DFT results

At the r2SCAN molecular dynamics level, the molybdenum recoil atom in MoS2 (2H phase, S coordination 6, 150 atoms, 0 K, r2SCAN+rVV10 a and c, Miller-Bravais recoil direction [1 -0.71 -0.29 -0.73], 24° from the nearest bond, impact parameter 1.0 Å relative to the S atom 2.2 Å ahead) (remark: not checked against measurements) shows a displacement threshold energy E_d for creating a stable defect of any kind of 19.7 eV and a displacement threshold T_d for generating any Frenkel pair of 19.7 eV.

According to rev-vdW-DF2, gaseous Pd(C8H8F6NO2)2 (C8H8F6NO2 has SMILES COCCN=C(C=C([O-])C(F)(F)F)C(F)(F)F) (from the crystalline phase in P-1 with Z_prim = 2, one ordered configuration of the disordered structure) has a harmonic frequency of the softest vibrational mode of 17 cm-1.

According to HSE06 on r2SCAN+rVV10 geometries, a 6-layer stack of WSe2 in AbA BcB AbA BcB CaC AbA stacking (sites lettered from the bottom, anions in capitals) (remark: not checked against measurements) has a calculated energy gap of 1.60 eV.

According to r2SCAN meta-GGA, an O atom (neighbours Ga at 1.82 Å (which has 4 O), Ga at 2.00 Å (4 O), In at 2.16 Å (6 O), In at 2.31 Å (6 O); 2.33 Å from the defect) at an O vacancy holding one H (charge +1; as H on metal; the missing O was bonded to 1 In and 2 Ga; nearest metals Ga at 1.9 Å, In at 2.2 Å, Ga at 2.4 Å, Ga at 2.9 Å and Ga at 3.5 Å) in amorphous In-Ga oxide (In:Ga = 1:1) (remark: such values missed their lab check; a learned potential made the glass) has a NQCC C_Q for ¹⁷O of -3.44 MHz and an EFG asymmetry parameter η of 0.16.